Calculated properties

formula	system	theory	remark	ETS − EIS, with the reactants adsorbed separately as the initial state [eV]
the reaction cyclo[CH(O)CH2CHCHCHCH]* + O* → cyclo[CCH2CH(O)CHCHCH]* + OH* on Mo(110)	-	r2SCAN+rVV10//rev-vdW-DF2	the same calculation in rev-vdW-DF2 missed its lab check	1.60
reaction Ru(tmm)(CO)3* + O* → Ru(tmm)(CO)2* + CO2* on Ru(10-11)	tmm: trimethylenemethane	RPBE//rev-vdW-DF2	only an estimate, as no saddle converged	1.88